{"compound": "schafarzikite-type MnSb2O4", "system": "(210) face, SbO2 termination above SbO2, O, Sb (out of SbO), O, Mn2Sb2, O, O, O (out of SbO), O, 2 O (out of SbO2), Sb (out of SbO2) and 2 Mn, from the bulk band edges", "method": "HSE06", "EA [eV]": 3.71}